Calculated properties

HSE06+D3(BJ) run on N₄I₃BrCl₄ (P1̄, triclinic) finished: Voigt–Reuss–Hill shear modulus = 3.62 GPa, Young's modulus (Voigt–Reuss–Hill average) = 9.05 GPa, highest zone-center phonon frequency of the computed cell = 2464 cm⁻¹, energy of mixing ΔE_mix (reference states: NBrCl and NICl, both in space group P1̄) = 2.034 meV/atom, Poisson's ratio (Hill) = 0.251
SevenNet-l3i5 (machine-learned potential) run on Co2Mn3O8 (P63mc) (remark: not the ground state) finished: Voigt–Reuss–Hill shear modulus = 40.37 GPa, Young's modulus (Voigt–Reuss–Hill average) = 108.9 GPa, elastic modulus C11 = 219.9 GPa, elastic modulus C12 = 108.2 GPa, elastic modulus C13 = 79.76 GPa, elastic modulus C33 = 143.0 GPa